Calculated properties

1. thermal ALD of Ru on Ru(10-11) from alternating pulses of (η5-C5H5)Ru(CO)2(C2H5) and N2H4, doses: 10 Pa for 2 s then 100 Pa for 10 s, with 5 s purges: a mean-field microkinetic model on optB88-vdW//rev-vdW-DF2 (worse than guessing on published processes) (remark: this model missed its lab check; the model has no sink for the precursor's carbon, so any that stays limits growth; self-limited growth) net growth per cycle (GPC) of Ru at 400 °C 2.8 atoms/nm²